1. interstitial H near the interface of HfO2 on Ge(001), 0.2 Å into the amorphous HfO2 from interface 1, the upper (001) face of Ge against HfO2, bonded to 1 O at charge +1, bonded to 1 O at charge -1: r²SCAN (remark: one site in one model; one charge is only metastable; includes a wider rearrangement of the stack; the H stays a proton, with its electrons on the stack's own atoms; its depth differs with its charge; the same calculation in HSE06 missed its lab check) thermodynamic transition level ε(+1/0) relative to the Ge valence band maximum 0.53 eV, thermodynamic transition level ε(+1/-1) relative to the Ge valence band maximum 0.39 eV
2. Ge vacancy near the SiO2/Ge(001) interface, site with 4 bonded Ge neighbours, 2.0 Å into Ge from interface 1: HSE06 (remark: one site in one model; not converged with the cell's size; this method missed its lab check) thermodynamic transition level ε(0/-2) relative to the Ge valence band maximum 0.12 eV, thermodynamic transition level (0/-2), energy below the conduction band minimum of Ge 0.54 eV, (0/-2) charge transition level above the VBM of amorphous SiO2 3.51 eV, trap level (0/-2) below EC of a-SiO2 3.96 eV
3. interstitial hydrogen near the GeO2/Ge(111) heterointerface, site in a-GeO2 at 2.2 Å from interface no. 1, coordinated by 1 O in the +1 state and by 1 O in the -1 state: HISS (remark: one site in one model; a metastable level in HSE06; the H stays a proton, with its electrons on the stack's own atoms; the same calculation in HSE06 missed its lab check) thermodynamic transition level ε(0/-1) relative to the Ge valence band maximum 0.81 eV